Simulation summary

1. Heusler Ni2CuSn, +1.5% strain applied along the [001] axis: LAK average DOS within approximately ±0.2 eV of the Fermi level 0.562 states/eV per atom, avg. Fermi velocity v_F 6.063 10⁵ m/s, strain energy E_s 0.139 meV per atom, stress along the uniaxial loading direction (positive for tension) 0.008 GPa
2. CoPtIr2Si5 [P3m1, No. 156]: HSEsol average DOS within approximately ±0.2 eV of the Fermi level 0.304 states/eV per atom
3. Pd5CuCd4 [P4/mmm, No. 123], +4.5% strain applied along the [110] axis: SOGGA average DOS within approximately ±0.2 eV of the Fermi level 0.343 states/eV per atom
4. Ge3Si3C4 [R3m], at 1 GPa: GFN1-xTB (tight binding) (remark: doubtful: it relaxed to a cell whose proportions differ from the given one's by over 8%) average DOS within approximately ±0.2 eV of the Fermi level 0.300 states/eV per atom
5. RuGe [P6/mmm, No. 191], with the lattice vectors of FeGe: DFT-LDA average DOS within approximately ±0.2 eV of the Fermi level 1.135 states/eV per atom, maximum local spin moment 0.000 Bohr magnetons
6. ZrS [P4/nmm], -3% biaxial strain in the (110) plane: HSE06 hybrid DFT average DOS within approximately ±0.2 eV of the Fermi level 0.439 states/eV per atom
7. NiAg5 [Cmmm], on the lattice of PdAg5: DFT (PBEsol) average DOS within approximately ±0.2 eV of the Fermi level 0.391 states/eV per atom
8. Ag3Sn4 [P-3m1, No. 164]: DFT (PBEsol) (remark: doubtful: the average over energy may be far from the value at the Fermi level itself, and can even change the other way) average DOS within approximately ±0.2 eV of the Fermi level 0.390 states/eV per atom
9. Zr2W2N3 [C2/m, No. 12], -0.8% strain applied along the [100] axis: HSE06 hybrid DFT average DOS within approximately ±0.2 eV of the Fermi level 0.184 states/eV per atom, strain energy E_s 0.718 meV per atom, stress along the uniaxial loading direction (positive for tension) -2.605 GPa
10. C40 TiSi2 [P6222], +1% uniaxial strain along [1-100]: v2-sregTM average DOS within approximately ±0.2 eV of the Fermi level 0.394 states/eV per atom
11. Pt2CuAl [Cmmm, No. 65]: r²SCAN+D3(BJ)-ATM average DOS within approximately ±0.2 eV of the Fermi level 0.277 states/eV per atom, avg. Fermi velocity v_F 8.080 10⁵ m/s, relative energy vs. the P4/mmm polymorph 39.89 meV per atom
12. Ti5Ru3 [P4/mmm], +2.4% biaxial strain in the (100) plane: HSE06 hybrid DFT average DOS within approximately ±0.2 eV of the Fermi level 0.534 states/eV per atom
13. NbNiSi3 [Cmmm, No. 65], -1.6% strain applied along the [001] axis: r2SCAN meta-GGA average DOS within approximately ±0.2 eV of the Fermi level 0.484 states/eV per atom, strain energy E_s 2.409 meV per atom, stress along the uniaxial loading direction (positive for tension) -3.253 GPa
14. 1T-NbTe2 [P-3m1, No. 164], -2.4% strain applied along the [11-20] axis: TASK average DOS within approximately ±0.2 eV of the Fermi level 0.581 states/eV per atom, avg. Fermi velocity v_F 4.923 10⁵ m/s
15. V4N3 [I4/mmm, No. 139]: BLYP average DOS within approximately ±0.2 eV of the Fermi level 0.627 states/eV per atom
16. TiCr5Al2 [P-4m2, No. 115], with the lattice vectors of TiCr5Ga2: revTPSS average DOS within approximately ±0.2 eV of the Fermi level 0.752 states/eV per atom